Within r²SCAN+rVV10, a polar o-phase (Pca21) HfO₂ (001) layer between two grounded Si-terminated CoSi₂ (001) contacts (8 cation planes thick, fluorite-type CoSi2 strained to fit the film, abrupt single-domain model, polarization counted from cubic fluorite, at the interface that the polarization points away from) (remark: not checked against measurements; the electrode is strained by up to 5.6%) is found to have a 2D density of O(film)···Si(electrode) close contacts of 7.6 per nm², a minimum O(film)–Si(electrode) interatomic distance d_min of 1.68 Å, an interatomic distance averaged over O(film)···Si(electrode) contacts of 1.68 Å, a 2D density of Hf(film)···Si(electrode) close contacts of 22.9 per nm², a minimum Hf(film)–Si(electrode) interatomic distance d_min of 3.14 Å and an interatomic distance averaged over Hf(film)···Si(electrode) contacts of 3.30 Å.

Within r²SCAN+rVV10, a polar o-phase (Pca21) HfO₂ (111) layer between two grounded Si-terminated NiSi₂ (111) contacts (6 cation planes thick, fluorite-type NiSi2 strained to fit the film, abrupt single-domain model, polarization counted from cubic fluorite, at the interface that the polarization points toward) (remark: not checked against measurements; the electrode is strained by up to 6.5%) is found to have a 2D density of O(film)···Si(electrode) close contacts of 4.5 per nm², a minimum O(film)–Si(electrode) interatomic distance d_min of 1.69 Å, an interatomic distance averaged over O(film)···Si(electrode) contacts of 1.74 Å, a 2D density of Hf(film)···Si(electrode) close contacts of 20.1 per nm², a minimum Hf(film)–Si(electrode) interatomic distance d_min of 2.89 Å and an interatomic distance averaged over Hf(film)···Si(electrode) contacts of 3.13 Å.

Within r²SCAN+rVV10, a shorted capacitor of tetragonal (P42/nmc) ZrO2 (100) between Si-ended CoSi2(001) electrodes (8 cation planes thick, clamped to the polar phase's lattice, pseudocubic indices, fourfold axis in the plane along the polar phase's long axis, fluorite-type CoSi2 strained to fit the film, abrupt single-domain model, at the narrower of its two interfaces) (remark: not checked against measurements; the film's middle turned polar; the film reconstructed here) is found to have a 2D density of O(film)···Si(electrode) close contacts of 7.5 per nm², a minimum O(film)–Si(electrode) interatomic distance d_min of 1.68 Å, an interatomic distance averaged over O(film)···Si(electrode) contacts of 1.68 Å, a 2D density of Zr(film)···Si(electrode) close contacts of 30.0 per nm², a minimum Zr(film)–Si(electrode) interatomic distance d_min of 2.96 Å and an interatomic distance averaged over Zr(film)···Si(electrode) contacts of 3.08 Å.

a polar o-phase (Pca21) Hf₀.₅Zr₀.₅O₂ (001) layer between two grounded Si-terminated CoSi₂ (001) contacts (8 cation planes thick, ordered alloy, fluorite-type CoSi2 strained to fit the film, abrupt single-domain model, polarization counted from cubic fluorite, at the interface that the polarization points toward) was studied in r²SCAN+rVV10 (remark: not checked against measurements; the electrode is strained by up to 5.1%), where its 2D density of O(film)···Si(electrode) close contacts equals 7.6 per nm², its minimum O(film)–Si(electrode) interatomic distance d_min equals 1.73 Å, its interatomic distance averaged over O(film)···Si(electrode) contacts equals 1.73 Å, its 2D density of Hf(film)···Si(electrode) close contacts equals 15.1 per nm², its minimum Hf(film)–Si(electrode) interatomic distance d_min equals 2.82 Å and its interatomic distance averaged over Hf(film)···Si(electrode) contacts equals 2.96 Å.